Calculated properties

We ran r2SCAN-D4//ωB97X-D3(BJ) on the reaction MoCl(CO)3(g) → Mo(CO)3(g) + Cl(g) (remark: not checked against measurements) and found that its bond dissociation energy at 0 K is 3.66 eV.

We ran B2GP-PLYP-D3(BJ)//ωB97X-D3(BJ) on the gas-phase dissociation GeCl4(NMe3) → GeCl4 + NMe3 (remark: not checked against measurements) and found that its bond dissociation energy at 0 K is 0.30 eV.

We ran CCSD(T)//ωB97X-D3(BJ) on the reaction RhOCl(g) → RhO(g) + Cl(g) (remark: not checked against measurements; some of this molecule's thresholds have a large triples correction) and found that its bond dissociation energy at 0 K is 3.31 eV.

When the gas-phase dissociation ZrOCl2 → ZrOCl + Cl is calculated with r2SCAN-D4//ωB97X-D3(BJ) (remark: not checked against measurements), the bond dissociation energy at 0 K is 5.02 eV.

We ran PBE0-D3(BJ)//ωB97X-D3(BJ) on the gas-phase dissociation SiF2(OMe) → SiF2 + OCH3 (remark: not checked against measurements) and found that its bond dissociation energy at 0 K is 2.83 eV.

We ran ωB97M-V//ωB97X-D3(BJ) on the removal of CF3 from gaseous La(CF3)2 to leave La(CF3) (remark: not checked against measurements; spin-contaminated; the neutral has a lower form) and found that its bond dissociation energy at 0 K is 3.48 eV.

When the gas-phase dissociation SiCl2(NMe2)2 → SiCl2(NMe2) + NMe2 is calculated with ωB97M-V//ωB97X-D3(BJ) (remark: not checked against measurements), the bond dissociation energy at 0 K is 4.24 eV.

We ran B2GP-PLYP-D3(BJ)//ωB97X-D3(BJ) on the removal of H2O from gaseous W(CO)4(OH2) to leave W(CO)4 (remark: not checked against measurements) and found that its bond dissociation energy at 0 K is 1.21 eV.

When the gas-phase dissociation EtCOOH → CH2C(O)OH + CH3 (parent molecule: propionic acid) is calculated with CCSD(T)//ωB97X-D3(BJ) (remark: not checked against measurements), the bond dissociation energy at 0 K is 3.68 eV.

When the gas-phase dissociation GeCl3(dmp) → GeCl3 + dmp (dmp: 3-dimethylaminopropyl) is calculated with ωB97M-V//ωB97X-D3(BJ) (remark: not checked against measurements), the bond dissociation energy at 0 K is 3.41 eV.

We ran ωB97M-V//ωB97X-D3(BJ) on the gas-phase dissociation SeHCl → SeH + Cl (remark: not checked against measurements) and found that its bond dissociation energy at 0 K is 2.50 eV.

When the gas-phase dissociation C2HF3 → CHF=CF + F (parent molecule: trifluoroethylene) is calculated with B2GP-PLYP-D3(BJ)//ωB97X-D3(BJ) (remark: not checked against measurements), the bond dissociation energy at 0 K is 5.42 eV.